DFT results

According to PBE0, monoclinic Ca₂Si₂As₂PBr₃ in Cm (remark: doubtful: it includes the strain energy of another functional's geometry) has a mixing enthalpy with respect to Cm Ca₂Si₂As₃Br₃ and Cm Ca₂Si₂P₃Br₃ of -4.299 meV/atom.